- Cu2Nb2SeS5 in Cm: DFT (PBEsol) density of states within about 0.2 eV of the Fermi energy 0.075 states/eV per atom
- TiNb₅Ir₂ in P-4m2: DFT (LDA) density of states within about 0.2 eV of the Fermi energy 0.676 states/eV per atom
- Ta2Rh2In in I4/mmm: HSE12s density of states within about 0.2 eV of the Fermi energy 0.418 states/eV per atom
- Ti₂Rh₂Co₂ZnAl in P-4m2: DFT (PBEsol) density of states within about 0.2 eV of the Fermi energy 0.605 states/eV per atom, Voigt–Reuss–Hill shear modulus 64.80 GPa, modulus of elasticity (Hill average) 176.1 GPa, single-crystal elastic constant C11 326.1 GPa, single-crystal elastic constant C12 107.5 GPa, single-crystal elastic constant C13 188.7 GPa
- CuAg in P2₁/m: hybrid DFT (HSE06) density of states within about 0.2 eV of the Fermi energy 0.262 states/eV per atom, average Fermi velocity 12.34 10⁵ m/s, Voigt–Reuss–Hill shear modulus 24.70 GPa, modulus of elasticity (Hill average) 68.56 GPa, Poisson's ratio from the Hill-averaged bulk and shear moduli 0.388, polycrystalline longitudinal elastic wave velocity vl 3.764 km s⁻¹
- Ba₂IrO₆ in Fm-3m, +4.5% biaxial strain in the (110) plane, other dimensions held: TM density of states within about 0.2 eV of the Fermi energy 0.715 states/eV per atom
- CsCl-type PdIn: MS2 density of states within about 0.2 eV of the Fermi energy 0.325 states/eV per atom, average Fermi velocity 10.66 10⁵ m/s
- BaZnSb₂ in P4/nmm, +1.6% biaxial strain in the (001) plane: HSE12s (remark: doubtful) density of states within about 0.2 eV of the Fermi energy 0.112 states/eV per atom
- Nb₄V₂Mo₃ in P-3m1: revTPSS density of states within about 0.2 eV of the Fermi energy 1.048 states/eV per atom
- ordered CaAl₁.₅Ga₂.₅ in Amm2: hybrid DFT (HSE06) density of states within about 0.2 eV of the Fermi energy 0.200 states/eV per atom
- Pb2CdTe3 in I4/mmm: DFT (LDA) density of states within about 0.2 eV of the Fermi energy 0.180 states/eV per atom
- Mg₂RuGa in P6₃/mmc: hybrid DFT (HSE06) density of states within about 0.2 eV of the Fermi energy 0.348 states/eV per atom